DFT-r2SCAN gives a Cr substitutional on Ru in tetragonal SrRuO3 (space group I4/mcm, tetragonal) (sublattice concentration 1/8) a lattice constant a of 5.515 Å, a c of 7.938 Å, a ⟨dNN⟩ (dopant site, 6-fold coordination) of 1.983 Å and a per-atom volume change ΔV/V0 of -0.490 %. DFT-PBEsol predicts that a (10-10)-oriented surface of hexagonal HfN (space group P63/mmc, hexagonal) (10.8 Å slab) has an E_surf of 2.4 J m-2. DFT (LDA) gives a S substitutional on Se (site 1 of 2) in rhombohedral Sc8C3Se4O (space group R-3m, rhombohedral) (sublattice concentration 1/8) an electronic density of states near the Fermi level (within about 0.4 eV) of 0.287 states/eV per atom. optPBE-vdW gives a Hg substitutional on In in pyrochlore-type In2Si2O7 (sublattice concentration 1/8) a total magnetic moment per cell of 0.999 Bohr magnetons and a maximum atom-resolved spin moment of 0.103 Bohr magnetons. DFT-r2SCAN gives orthorhombic Zr4Ti2Ge3 (space group Amm2, orthorhombic) a mean atomic volume of 19 Å³ per atom. DFT-r2SCAN predicts that a (001)-oriented surface of tetragonal Mn3Ni2 (space group P4/mmm, tetragonal) (7.6 Å slab) has a work function of 4.0 eV. DFT-HSE06 predicts that a (110) thin film of SrSiAs2 (≈10-Å-thick layer with the outermost As substituted by Sb, indices in the ordered crystal's lattice basis) has an E_vac − E_CBM of 3.3 eV. DFT-PBEsol gives tetragonal NaLiSeO4 (space group I-4, tetragonal) a lowest q = 0 optical phonon frequency ν_opt (minus sign if imaginary) of 116.3 cm⁻¹, a one-third of the trace of the high-frequency dielectric tensor of 2.367, a static refractive index n(0) averaged over directions of 1.538 and an optical anisotropy Δn (ne − no) of 0.011. DFT-HSE06 predicts that a neutral Ti monovacancy (14-fold site) in rhombohedral Ti6V7 (space group R-3m, rhombohedral) (52-atom host supercell, V-rich regime) (remark: doubtful: it includes the strain energy of another functional's geometry) has an E_form of 2.0 eV. DFT-PBEsol gives an I substitutional on Te (site 1 of 7) in triclinic HgZn6Te7 (space group P1, triclinic) (sublattice concentration 1/14) a computed largest energy gap near the Fermi level of 0.859 eV and a computed HOMO-LUMO gap of 0.000 eV. DFT-r2SCAN gives La substituting for Y (15-fold site) in Y5AgZn2 (space group Fmmm) (1 in 20) an electronic density of states near the Fermi level (within about 0.4 eV) of 1.061 states/eV per atom. DFT-HSE06 gives Ni substituting for Pd (next to 2 Cr, 8 Pd and 2 Zn) in CrPd6Zn (space group Pmmm) (1 in 24) an electronic density of states near the Fermi level (within about 0.4 eV) of 0.451 states/eV per atom, a spin polarization P close to the Fermi level of -24.11 % and a maximum atom-resolved spin moment of 3.730 Bohr magnetons. DFT-HSE06 predicts that the (110) surface of MgZrPtAg (space group F-43m) (7.0 Å film) has a work function of 3.9 eV. r²SCAN+D3(BJ)+SOC gives monoclinic ZrPt2S6 (space group C2/m, monoclinic) (remark: doubtful: it includes the strain energy of another functional's geometry) an E_f of -0.9 eV/atom. DFT-HSE06 gives a neutral O monovacancy (next to 2 Al) in trigonal Sr3TiAl2O9 (space group P-3m1, trigonal) (45-site supercell, all Δμ = 0 relative to the elemental phases) (remark: doubtful: it includes the strain energy of another functional's geometry) an E_form of -1.9 eV. vdW-DF-cx predicts that tetragonal Rb4KI5 (space group I4/mmm, tetragonal) has a hole effective mass (harmonic mean over directions) of 1.276 m0.